Simulation summary

Compound & Symmetry & Functional & Result \\
\hline
Ag3Al5 intermetallic & C2/m & r2SCAN meta-GGA & Bader volume averaged over Ag sites 20.6 Å3; Bader volume averaged over Al sites 13.9 Å3 \\
scandium carbide (Sc2C) & P-31m & r2SCAN meta-GGA & Bader volume averaged over Sc sites 13.9 Å3; Bader volume averaged over C sites 20.5 Å3 \\
cesium sodium thorium fluoride (CsNaThF6) & P-3 & r2SCAN meta-GGA & Bader volume averaged over Cs sites 33.8 Å3; Bader volume averaged over Na sites 8.9 Å3; Bader volume averaged over Th sites 16.1 Å3; Bader volume averaged over F sites 14.8 Å3 \\
thallium yttrium tin chloride (TlYSn2Cl8) & P-1 & r2SCAN+rVV10 & Bader volume averaged over Tl sites 32.5 Å3; Bader volume averaged over Y sites 14.2 Å3; Bader volume averaged over Sn sites 25.4 Å3; Bader volume averaged over Cl sites 31.8 Å3 \\
InGa5 intermetallic & Immm & r2SCAN meta-GGA & Bader volume averaged over In sites 26.1 Å3; Bader volume averaged over Ga sites 19.1 Å3 \\
Sn3Se2S2 & C2/m & r2SCAN+rVV10 & Bader volume averaged over Sn sites 20.3 Å3; Bader volume averaged over Se sites 32.4 Å3; Bader volume averaged over S sites 27.0 Å3 \\
Ag2UO2F4 & C2/m & r2SCAN meta-GGA & Bader volume averaged over Ag sites 18.4 Å3; Bader volume averaged over U sites 14.4 Å3; Bader volume averaged over O sites 13.1 Å3; Bader volume averaged over F sites 12.4 Å3 \\
LaPtAl & P-62m & r2SCAN meta-GGA & Bader volume averaged over La sites 21.1 Å3; Bader volume averaged over Pt sites 31.4 Å3; Bader volume averaged over Al sites 13.1 Å3 \\